Calculated properties

At the DFT (r2SCAN) level, an O atom (bonded to 1 In, 1 Ga and 2 Zn; 3.10 Å from the defect) at an O vacancy (charge 0; the missing O was bonded to 2 In and 2 Zn; nearest metals In at 1.4 Å, Zn at 2.0 Å, Zn at 2.0 Å, Zn at 3.3 Å and Ga at 3.3 Å) in amorphous InGaZnO4 generated with a cooling rate of 270 K/ps (remark: such values missed their lab check; a learned potential made the glass; the structure isn't a minimum in HSE06; includes a lasting rearrangement of the glass) shows a quadrupole coupling C_Q of ¹⁷O of -2.07 MHz and a field-gradient asymmetry η of 0.36.
At the PBE0-D3(BJ) level, the gas-phase reaction SbMeCl2 → SbCl2 + Me shows a Sb-C distance to the leaving ligand in the reactant of 2.136 Å, a total Wiberg-Mayer bond order to the leaving ligand of 0.95, a relaxed force constant of the bond that breaks of 216 N/m, a Bader charge on the leaving ligand in the reactant of -0.30 e and an electronic dissociation energy to unrelaxed fragments of 284 kJ/mol.
At the DD-RSH-CAM level, the Sn_{Se} defect in 2H-molybdenum(IV) selenide (remark: a further charge may be stable) shows a highest stable charge of 0.00 e and a lowest stable charge of -2 e.
At the DFT (r2SCAN) level, cleavage on the (01-12) plane of Ru (P63/mmc) (cut between atomic planes 0.53 Å apart) shows a density of broken bonds of 58.4 per nm² and a longitudinal elastic stiffness along the plane's normal of 619 GPa.
According to rev-vdW-DF2, Al(N(CH3)2) adsorbed on Al-terminated RuAl(100) has a shortest bond from adsorbate Al to surface Al of 2.74 Å, a shortest bond from adsorbate N to surface Al of 2.00 Å, a Al-N bond length within the adsorbate of 2.03 Å and a C-N bond length within the adsorbate of 1.48 Å.
At the PBE0-D3(BJ)//ωB97X-D3(BJ) level, the reactant complex of the gas-phase protolysis GeCl4 + N2H4 → GeCl3NHNH2 + HCl (singlet) (remark: not checked against measurements) shows an enthalpy at 298 K relative to the separated reactants of -40.6 kJ/mol.
According to DFT-PBEsol, one W adatom on W(110) with substitutional Pt at x = 0.25 in the first atomic layer (remark: not checked against measurements; the added element's arrangement is assumed) has a hopping diffusion barrier in the easiest direction of 1.445 eV and a barrier for exchange with a surface atom of 1.160 eV.
According to r2SCAN+rVV10//rev-vdW-DF2, dissociation of adsorbed SiClI3 into SiI3* and Cl* on Si-terminated Mo3Si(110) (remark: the same calculation in rev-vdW-DF2 missed its lab check; only an estimate, as no saddle converged; further bonds break past the saddle) has an activation barrier from the adsorbed reactant of 0.86 eV and an energy of the transition state relative to the gas-phase reactant of -1.48 eV.
At the rev-vdW-DF2 on r2SCAN+rVV10 geometries level, the reaction Si-O + H2 → Si-H + H-O of one molecule with one Si-O bond in fluorosilicate glass (SiOF) with 7% F (modelled as Si36F8O68) (at one 1.62 Å bond picked for a low transition state, with the attacked Si bonded to 1 F and 3 O, and the leaving O to 2 Si at an angle of 135° to the bond) (remark: barely checked against measurements; the glass is a bond-switching model; probably about 0.2 eV too low, to judge by coupled cluster on molecules) shows a transition-state energy (relative to the free gas and the empty glass) of 2.25 eV and an activation barrier (from the molecule's lowest state beside the bond) of 2.37 eV.
At the DFT-PBEsol level, the Si impurity on the (100) surface of copper (Fm-3m) (unreconstructed, with the step along [011], on the vicinal (9 -1 1) surface with terraces 11.4 Å wide, one Si per 7.6 Å of step, with Si as an adatom on the terrace) shows a height above the unrelaxed terrace of 1.37 Å and a shortest Si-Cu distance of 2.29 Å.
According to LAK on r2SCAN geometries, an O atom (bonded to 1 In and 3 Zn; 3.78 Å from the defect) at an O vacancy (charge +2; the missing O was bonded to 1 Ga and 2 Zn; nearest metals Zn at 1.9 Å, Zn at 2.1 Å, Ga at 2.6 Å, Ga at 3.1 Å and Zn at 3.2 Å) in amorphous 1:1:2 indium-gallium-zinc oxide (remark: such values missed their lab check; a learned potential made the glass) has a quadrupole coupling C_Q of ¹⁷O of -3.22 MHz.
At the transition-state theory on rev-vdW-DF2//r2SCAN+rVV10 level, the reaction [C2H3O2]* + Ru(acac)3 → acac* + [C2H3O2]Ru(acac)2 (Ru(acac)3 = tris(acetylacetonato)ruthenium) at a full inhibitor layer of acetic acid (bound by AcOH + NH2* → C2H3O2* + NH3; 4.3 per nm²) on a-Si3N4 surface bearing 4.3 NH2 groups and 4.3 NH groups per nm² (1.16 nm² cell, gas at 10 Pa) (remark: not checked against measurements; crowded by its periodic images; from a constrained structure, not a true saddle; its edge-sharing tetrahedra may be unusually reactive; one patch of a glass that a learned potential made; the slab has a lower form; with estimated vibrations) shows a log10 of the rate constant of the reaction from the adsorbed state in s⁻¹ (250 °C) of -29.1.